Formula & Symmetry & Case & Theory & Distance between Ir and its 6 nearest O neighbours [Å] & Longitudinal force constant Φ$_{L}$(Ir–O) for the 6 O atoms nearest to Ir [eV/Å²] \\
\hline
indium gallium zinc oxide & R3m & $\mathrm{Ir_{In}}$, ordered structure, neutral charge state & r2SCAN & 2.10 & 7.6 \\